{"compound": "Ge3C", "space_group": "P3m1", "system": "Si substituting for Ge (site 6 of 6), 1 in 24", "method": "PBEsol", "remark": "doubtful", "D(E) averaged from about 0.4 eV below to about 0.4 eV above E_F [states/eV per atom]": 0.174}
{"compound": "hexagonal HfBe5", "space_group": "P6/mmm, no. 191", "system": "neutral Be vacancy (8-fold site), 54-atom cell", "method": "PBE", "D(E) averaged from about 0.4 eV below to about 0.4 eV above E_F [states/eV per atom]": 0.269}
{"compound": "Sc2FeO3S", "space_group": "P-6m2", "method": "PBE", "D(E) averaged from about 0.4 eV below to about 0.4 eV above E_F [states/eV per atom]": 0.203, "spin polarisation of the electronic states near the Fermi level [%]": -71.96, "maximum site-projected spin moment [μ_B]": 3.552}
{"compound": "bcc W", "method": "AM05", "D(E) averaged from about 0.4 eV below to about 0.4 eV above E_F [states/eV per atom]": 0.474}
{"compound": "orthorhombic V2WNbO8", "space_group": "Cmm2, no. 35", "system": "neutral vanadium vacancy (site 1 of 2), 24-atom cell", "method": "PBE", "D(E) averaged from about 0.4 eV below to about 0.4 eV above E_F [states/eV per atom]": 0.356, "spin polarisation of the electronic states near the Fermi level [%]": 73.28, "M_tot per cell [μ_B]": 4.989, "maximum site-projected spin moment [μ_B]": 1.469}
{"compound": "hexagonal FeCrB4", "space_group": "P-6m2, no. 187", "system": "Ni dopant on a Fe site, 1 in 4", "method": "RPBE", "D(E) averaged from about 0.4 eV below to about 0.4 eV above E_F [states/eV per atom]": 0.455}
{"compound": "trigonal NiFeMn", "space_group": "P3m1, no. 156", "method": "PBE", "D(E) averaged from about 0.4 eV below to about 0.4 eV above E_F [states/eV per atom]": 1.467}
{"compound": "trigonal CSi3", "space_group": "P3m1, no. 156", "system": "neutral native C interstitial, 36-atom cell", "method": "r2SCAN+D4", "D(E) averaged from about 0.4 eV below to about 0.4 eV above E_F [states/eV per atom]": 0.162}
{"compound": "rhombohedral HfTiCN", "space_group": "R3m, no. 160", "method": "WC", "D(E) averaged from about 0.4 eV below to about 0.4 eV above E_F [states/eV per atom]": 0.300}
{"compound": "A15 V3Si", "space_group": "Pm-3n, no. 223", "method": "PBEsol", "remark": "doubtful", "D(E) averaged from about 0.4 eV below to about 0.4 eV above E_F [states/eV per atom]": 1.161}
{"compound": "LaRu2P2", "space_group": "I4/mmm", "system": "Sb substituting for P, 1 in 10", "method": "PBE", "D(E) averaged from about 0.4 eV below to about 0.4 eV above E_F [states/eV per atom]": 0.500}
{"compound": "triclinic ReTaSi4", "space_group": "P-1, no. 2", "method": "LDA", "D(E) averaged from about 0.4 eV below to about 0.4 eV above E_F [states/eV per atom]": 0.218}
{"compound": "monoclinic ordered Hf0.5Ti0.5C", "space_group": "C2/m, no. 12", "method": "PBE", "D(E) averaged from about 0.4 eV below to about 0.4 eV above E_F [states/eV per atom]": 0.158}
{"compound": "rhombohedral FeLaO3", "space_group": "R-3c, no. 167", "system": "Cd dopant on a La site, 25% Cd", "method": "PBE+U", "D(E) averaged from about 0.4 eV below to about 0.4 eV above E_F [states/eV per atom]": 0.101, "spin polarisation of the electronic states near the Fermi level [%]": 96.58, "M_tot per cell [μ_B]": 19, "maximum site-projected spin moment [μ_B]": 4.119}
{"compound": "ZrTiInN", "space_group": "P-6m2", "system": "Pb substituting for In (next to 6 In and 6 Ti), 1 in 8", "method": "r2SCAN", "D(E) averaged from about 0.4 eV below to about 0.4 eV above E_F [states/eV per atom]": 0.514}
{"compound": "hexagonal CoTe(11-20)", "space_group": "P6_3/mmc, no. 194", "system": "5.9 Å film", "method": "PBEsol", "D(E) averaged from about 0.4 eV below to about 0.4 eV above E_F [states/eV per atom]": 1.085}